Simulation summary

RPBE//r2SCAN+rVV10 run on Ir(111) surface with an adatom, reaction Ir(acac)2* + Hacac(g) → Ir(acac)3* + 0.5 H2(g) at the added Ir atom (originally bonded to 3 Ir), 1.59 nm² cell (remark: not checked against measurements; a state may be metastable) finished: reaction energy of the ligand's uptake = 1.26 eV
r2SCAN+rVV10 + harmonic transition-state theory on rescaled r2SCAN geometries and vibrations run on titanium trialuminide (TiAl3) [I4/mmm], F_{i} migration, in the slowest direction, along [001] (remark: not checked against measurements) finished: log10 of the diffusivity in m²/s (100 °C) = -15.7, log10 of the diffusivity in m²/s (400 °C) = -11.5, log10 of the diffusivity in m²/s (800 °C) = -9.6, activation energy of diffusion (Arrhenius slope at 400 °C) = 0.69 eV, log10 of the diffusion prefactor D0 in m²/s (400 °C) = -6.4